Task: estimate the r2SCAN result for LiAlSeBr2 (Cc).
Answer: volume 27.4 Å3/atom

Task: estimate the r²SCAN+U result for nickel(III) fluoride (NiF3) (Fm-3m, No. 225).
Answer: maximum magnetic moment on an individual atom 1.54 μ_B, saturation magnetisation μ_0M_s 0.23 T and energy of the lowest non-ferromagnetic order relative to the ferromagnetic state 29.9 meV per magnetic atom

Task: estimate the PBE result for CaCo4 intermetallic (I4/mmm, No. 139).
Answer: magnetic moment per atom 1.24 μ_B/atom

Task: estimate the r2SCAN result for tripotassium orthovanadate (K3VO4) (P-1, No. 2).
Answer: formation enthalpy -2.37 eV per atom

Task: estimate the r²SCAN+rVV10 result for Na4TlBr5 (I4/m).
Answer: Tl-s weight at the VB edge 36 %

Task: estimate the r2SCAN result for RbTe (Pbam).
Answer: formation enthalpy -1.02 eV per atom

Q: What does HSE06 give for CaCuN (calcium copper nitride) (I4/mmm, No. 139)?
A: The computed Eg^dir is 1.57 eV.

Task: estimate the r2SCAN result for CuHf3Se6 (copper hafnium selenide) (P-31m, No. 162).
Answer: volume 22.6 Å3/atom

Task: estimate the r²SCAN+U+rVV10 result for vanadous chloride (VCl2) (P-31c, No. 163).
Answer: formation enthalpy -1.58 eV per atom
In the lab, VCl2 (P-3m1) shows a formation enthalpy of -1.56 eV/atom (298 K).

Q: What does PBE give for Li2RhAl intermetallic (F-43m, No. 216)?
A: The formation enthalpy is -0.48 eV per atom.

Q: What does HSE06 give for Ba2LuNbO6 (I4/m)?
A: The volume is 14.7 Å3/atom.

Task: estimate the r²SCAN+rVV10 result for F1 I1 Sn1 (Pnma, No. 62).
Answer: formation enthalpy -1.47 eV per atom

Task: estimate the r²SCAN+rVV10 result for FeZrI (iron zirconium iodide) (P-3m1, No. 164).
Answer: volume 23.8 Å3/atom

Q: What does r²SCAN+rVV10 give for RbScCl3 (rubidium scandium chloride) (Imma, No. 74)?
A: The computed band gap is 0.00 eV.

Q: What does r2SCAN give for Lu3MgC (lutetium magnesium carbide) (Pm-3m, No. 221)?
A: The ρ_calc is 8.28 g/cc, the decomposition energy (negative if stable) is -11 meV per atom, the cohesive energy of the solid is 4.78 eV per atom and the DOS(EF) is 0.49 per eV per atom.

Q: What does r²SCAN+rVV10 give for Ti2N2BrCl (Pc)?
A: The volume is 22.1 Å3/atom.